{"formula": "rhombohedral sodium cyanide (NaCN)", "sg": "R3m", "xc": "HSE12", "calculated smallest direct gap [eV]": 7.733}